{"formula": "WAs2 (tungsten diarsenide)", "sg": "C2/m", "xc": "r2SCAN meta-GGA", "⟨d⟩ from the As site to its 12 NNs [Å]": 2.916}